Calculated properties

Calculations on trigonal ScCu₃Al₂O₆ [P-3m1, trigonal] with r²SCAN yield a mass density of 4.928 g/cc, a ⟨d_NN⟩ of 1.879 Å, an a of 2.965 Å, a lattice parameter c of 17.06 Å and an average nearest-neighbor distance at the 6-coordinate Al site of 1.949 Å.

Calculations on LaZn [R-3m] with r²SCAN yield a mass density of 6.433 g/cc, a ⟨d_NN⟩ of 3.246 Å and an average distance from Zn to its 8 nearest neighbors of 3.248 Å.

Calculations on rhombohedral SbAl₃BAs₅ [R3m, rhombohedral] with r²SCAN yield a mass density of 4.284 g/cc, a ⟨d_NN⟩ of 2.373 Å, an a of 3.884 Å, a lattice parameter c of 52.37 Å and an average nearest-neighbor distance at the 4-coordinate Sb site of 2.818 Å.

With r²SCAN, we obtain for rhombohedral Zn₂Cd₃S₃Te₂ [R3m, rhombohedral] a mass density of 5.109 g/cc, a ⟨d_NN⟩ of 2.510 Å, an a of 4.210 Å, a lattice parameter c of 52.05 Å and an average nearest-neighbor distance at the 4-coordinate Zn site of 2.541 Å.

With r²SCAN, we obtain for tetragonal Ca₂In₂O₅ [I-42m, tetragonal] a mass density of 4.902 g/cc, a ⟨d_NN⟩ of 2.143 Å, an a of 5.091 Å, a lattice parameter c of 10.19 Å and an average nearest-neighbor distance at the 6-coordinate Ca site of 2.437 Å.

With GGA-PBEsol, we obtain for monoclinic Ga₂AlB₃N₂Sb₄ [Cm, monoclinic] a mass density of 5.630 g/cc, a ⟨d_NN⟩ of 1.982 Å, an a of 18.54 Å, a unit-cell parameter b of 3.406 Å, a lattice parameter c of 6.911 Å and an angle between the a and c axes of the conventional cell of 105.2 °.

Calculations on tetragonal Zn₄OTeS₂ [P-42m, tetragonal] with r²SCAN yield a mass density of 5.047 g/cc, a ⟨d_NN⟩ of 2.200 Å, an a of 5.342 Å, a lattice parameter c of 5.410 Å, an average distance from S to its 4 nearest neighbors of 2.368 Å and an average distance from Te to its 4 nearest neighbors of 2.539 Å.

With r²SCAN, we obtain for monoclinic InGa₄SbP₄ [Cm, monoclinic] a mass density of 4.649 g/cc, a ⟨d_NN⟩ of 2.402 Å, an a of 20.82 Å, a unit-cell parameter b of 4.008 Å, a lattice parameter c of 5.685 Å and an angle between the a and c axes of the conventional cell of 105.7 °.

Calculations on tetragonal ZrO [P4/nmm, tetragonal] with GGA-PBEsol yield a mass density of 7.103 g/cc, a ⟨d_NN⟩ of 2.246 Å, an a of 3.066 Å, a lattice parameter c of 5.334 Å and an average nearest-neighbor distance at the 6-coordinate O site of 2.331 Å.

With r²SCAN, we obtain for hexagonal BaPt₃Si₂ [P6/mmm, hexagonal] a mass density of 11.59 g/cc, a ⟨d_NN⟩ of 2.658 Å, an a of 5.950 Å, a lattice parameter c of 3.641 Å and an average nearest-neighbor distance at the 6-coordinate Si site of 2.503 Å.

With r²SCAN, we obtain for orthorhombic Sr₂CaSb₂ [Cmc2₁, orthorhombic] a mass density of 4.027 g/cc, a ⟨d_NN⟩ of 3.179 Å, an a of 4.943 Å, a unit-cell parameter b of 18.62 Å, a lattice parameter c of 8.225 Å and an average nearest-neighbor distance at the 4-coordinate Ca site of 3.087 Å.

Calculations on tetragonal TiTaHfAl₅ [P4/mmm, tetragonal] with r²SCAN yield a mass density of 6.777 g/cc, a ⟨d_NN⟩ of 2.813 Å, an a of 3.978 Å, a lattice parameter c of 8.394 Å and an average nearest-neighbor distance at the 12-coordinate Hf site of 2.880 Å.

Calculations on trigonal BaSr₂MgSi₂O₈ [P-3m1, trigonal] with HSE yield a mass density of 4.709 g/cc, a ⟨d_NN⟩ of 1.849 Å, an a of 5.502 Å, a lattice parameter c of 7.009 Å and an average nearest-neighbor distance at the 4-coordinate Sr site of 2.659 Å.

Calculations on tetragonal ZnCuO₂ [P4/mmm, tetragonal] with r2SCAN+D3(BJ) yield a mass density of 7.157 g/cc, a ⟨d_NN⟩ of 2.100 Å, an average distance from Zn to its 6 nearest neighbors of 2.106 Å and an average distance from Cu to its 6 nearest neighbors of 2.106 Å.

With GGA-PBEsol, we obtain for tetragonal BaMn₂NAs [I4mm, tetragonal] a mass density of 6.913 g/cc, a ⟨d_NN⟩ of 2.271 Å, an a of 3.594 Å, a lattice parameter c of 12.50 Å and an average nearest-neighbor distance at the 4-coordinate N site of 1.926 Å.

With r²SCAN, we obtain for tetragonal CaF₂ [P4₂/mnm, tetragonal] a mass density of 2.707 g/cc, a ⟨d_NN⟩ of 2.252 Å, an a of 5.177 Å, a lattice parameter c of 3.575 Å and an average nearest-neighbor distance at the 3-coordinate F site of 2.268 Å. When CaF2 (fluorite, Fm-3m) is measured, the density is 3.181 g/cm³ (293 K, X-ray density).

Calculations on cubic Sc₃SiC [Pm-3m, cubic] with r²SCAN yield a mass density of 3.368 g/cc, a ⟨d_NN⟩ of 2.392 Å, an a of 4.419 Å and an average nearest-neighbor distance at the 6-coordinate C site of 2.209 Å.

Calculations on Sn3NbGa2N2 [P3m1] with r²SCAN yield a mass density of 6.609 g/cc, a ⟨d_NN⟩ of 2.538 Å, an a of 3.241 Å, a lattice parameter c of 17.03 Å and an average nearest-neighbor distance at the 3-coordinate Sn site of 2.721 Å.

Calculations on orthorhombic ScAsO₄ [Cmmm, orthorhombic] with r²SCAN yield a mass density of 4.798 g/cc, a ⟨d_NN⟩ of 1.869 Å, an a of 6.388 Å, a unit-cell parameter b of 6.740 Å, a lattice parameter c of 2.956 Å and an average nearest-neighbor distance at the 6-coordinate As site of 1.867 Å.

Calculations on orthorhombic InGa₃As₂Bi₂ [Amm2, orthorhombic] with r²SCAN yield a mass density of 6.454 g/cc, a ⟨d_NN⟩ of 2.589 Å, an a of 4.329 Å, a unit-cell parameter b of 8.599 Å, a lattice parameter c of 12.33 Å and an average nearest-neighbor distance at the 4-coordinate Bi site of 2.740 Å.

Calculations on tetragonal YAlSbAsO₈ [I-4m2, tetragonal] with r²SCAN yield a mass density of 5.013 g/cc, a ⟨d_NN⟩ of 1.825 Å, an a of 6.662 Å, a lattice parameter c of 6.577 Å and an average nearest-neighbor distance at the 4-coordinate Al site of 1.944 Å.

With r²SCAN, we obtain for orthorhombic Zr₂CdN [Cmcm, orthorhombic] a mass density of 7.534 g/cc, a ⟨d_NN⟩ of 2.378 Å, an a of 3.291 Å, a unit-cell parameter b of 18.10 Å, a lattice parameter c of 4.572 Å and an average nearest-neighbor distance at the 2-coordinate Cd site of 2.758 Å.

With r²SCAN, we obtain for tetragonal La₂Co₂SnSi [P4mm, tetragonal] a mass density of 6.684 g/cc, a ⟨d_NN⟩ of 2.673 Å, an a of 4.431 Å, a lattice parameter c of 6.864 Å and an average nearest-neighbor distance at the 4-coordinate Sn site of 2.651 Å.

Calculations on cubic ZnS (biaxially strained by -1% in the (110) plane) with r²SCAN yield a mass density of 4.192 g/cc, a ⟨d_NN⟩ of 2.320 Å, a minimum first-shell distance around S of 2.320 Å, a longest S–X distance (X = first-shell neighbor) of 2.327 Å and a perpendicular strain ε_⊥ along the (110) normal of 0.779 %. Experimentally, unstrained ZnS (zinc blende, F-43m) has a density of 4.1 g/cm³ (average for mineral).